First-principles data

CaInO6I in P312, no. 149 by PBEsol => computed smallest valence-to-conduction band gap at the same k-point 2.399 eV